DFT results

Formula; Symmetry; Theory; E_mix (ref. GeO2 and SiO2, both Pbcn) [meV per atom]
monoclinic ordered Si0.75Ge0.25O2; P2; RPA@r²SCAN; 13.96